Computed values

triclinic Pb₄Cd₂O₄BrCl₃ (space group P1), (010)-plane biaxial strain: +1.5%
functional: DFT-LDA
electron band mass: 0.45 mₑ

cubic NbCoNiAl (space group F4̄3m)
functional: DFT-LDA
density of states N(E) averaged over approximately E_F ± 0.4 eV: 0.968 states/eV per atom

trigonal V₂Pt₂Se₅Te₃ (space group P3m1)
functional: OFR2
remark: doubtful: the average over energy may be far from the value at the Fermi level itself, and can even change the other way
density of states N(E) averaged over approximately E_F ± 0.4 eV: 0.563 states/eV per atom

CuFe2Se4 (space group C2/m)
functional: HISS
remark: doubtful: it relaxed to a cell whose proportions differ from the given one's by over 8%
density of states N(E) averaged over approximately E_F ± 0.2 eV: 0.278 states/eV per atom
DOS spin polarization near E_F: 97.79 %
maximum site-projected spin moment: 3.408 Bohr magnetons